Calculated properties

Crystal & Space group & Case & Method & Remark & Result & expt. \\
\hline
ZnIn$_{2}$SnP$_{4}$ (100) & I-4 & - & r2SCAN & - & γ$_{surf}$ 0.90 J/m^2 & - \\
beta-GaO(OH) & - & - & HSE06 & - & calculated direct band gap 5.30 eV & GaO(OH) (α, orthorhombic, Pnma): optical gap = 5.27 eV (direct allowed, sol-gel film on quartz annealed at 300 C, UV-VIS absorption) \\
TlCrS$_{2}$ & R3m & - & r2SCAN & - & shear modulus G 32 GPa; elastic modulus (E) 82 GPa & - \\
BaCa$_{2}$Si$_{3}$O$_{9}$ & P-1 & - & r2SCAN+rVV10 & - & magnetic moment 0.00 Bohr magnetons per atom & - \\
Ti6MnRu5 & Immm & (001) surface, no spin & r2SCAN & - & γ$_{surf}$ 2.80 J/m^2 & - \\
Ti4NbN4 & I4/m & (310) surface & r2SCAN & - & γ$_{surf}$ 1.74 J/m^2 & - \\
LaNiCd & P-62m & - & PBEsol & - & shear modulus G 28 GPa; elastic modulus (E) 75 GPa & - \\
ErZnAsO & P4/nmm & (103) surface & r2SCAN & may be polar & γ$_{surf}$ 0.96 J/m^2 & - \\
Mg$_{2}$Ge$_{2}$As$_{3}$P (31-1) & C2 & - & r2SCAN & may be polar & γ$_{surf}$ 0.79 J/m^2 & - \\
Li3VO4 & Pmn21 & - & r2SCAN & - & magnetic moment 0.00 Bohr magnetons per atom & - \\
CON6 & Pnma & (001) surface & r2SCAN+rVV10 & - & γ$_{surf}$ 0.09 J/m^2 & - \\
Zn4TeSe3 & P-43m & - & HSEsol & - & magnetic moment 0.00 Bohr magnetons per atom & - \\
Y$_{2}$Co$_{5}$B$_{4}$ & Fmmm & - & r2SCAN & - & atomic volume 11.2 Å3/atom & - \\
LiAg$_{4}$F$_{5}$ & P3m1 & - & r2SCAN & - & magnetic moment 0.00 Bohr magnetons per atom & - \\
Li$_{2}$B$_{2}$S$_{5}$ (112) & Cmcm & - & r2SCAN+rVV10 & - & γ$_{surf}$ 0.28 J/m^2 & - \\
PbNiF6 & R-3 & - & r2SCAN & - & magnetic moment 0.00 Bohr magnetons per atom & - \\
C$_{12}$H$_{7}$O$_{3}$F & P-1 & - & HSE06+D3 & - & magnetic moment 0.00 Bohr magnetons per atom & - \\
GaTiTaO6 & P42nm & - & r2SCAN & - & magnetic moment 0.00 Bohr magnetons per atom & - \\
Fe$_{3}$B$_{2}$ & P4/mbm & - & r2SCAN & - & B$_{0}$ 235 GPa & - \\
NaVO$_{2}$ & R-3m & - & r2SCAN & - & heat of formation -2.43 eV/atom & - \\
Be$_{2}$(BO$_{3}$)F & R-3c & - & r2SCAN & - & shear modulus G 57 GPa; elastic modulus (E) 149 GPa & - \\
Sm$_{2}$Co$_{2}$Ga & Immm & - & PBEsol & - & f-electron excitation energy to the unoccupied bands in the Hubbard-I approximation 4.7 eV & - \\
RaBiO$_{2}$I & Cmcm & - & r2SCAN+rVV10 & - & heat of formation -2.00 eV/atom & - \\
CrZr$_{2}$S$_{4}$ & C2/m & - & r2SCAN & - & largest site-resolved magnetic moment 3.32 μB; μ_0M_s 0.00 T; magnitude of the spin polarisation of the Fermi-level density of states 0.00 %; energy gain of the FM state over the most stable alternative spin configuration -41 meV per magnetic atom & - \\